DFT results

bare Ru(0001) vs. a-TiO₂ (4.1 OH/nm²), initial uptake of dicarbonyl(cyclopentadienyl)(ethyl)ruthenium with no inhibitor, under 10 Pa of precursor by transition-state theory on rev-vdW-DF2//r2SCAN+rVV10 (no better than guessing on published processes) (remark: this method missed its lab check on sticking probabilities; first steps on ideal surfaces, not a film's selectivity; one patch of a glass that a learned potential made; this approach missed its lab check on selectivity; uptake on Ru(0001) may be too high) → log10 uptake rate on Ru(0001) minus log10 uptake rate on TiO₂ at 150 °C 7.9, log10 uptake rate on Ru(0001) minus log10 uptake rate on TiO₂ at 250 °C 7.5, log10 uptake rate on Ru(0001) minus log10 uptake rate on TiO₂ at 350 °C 7.1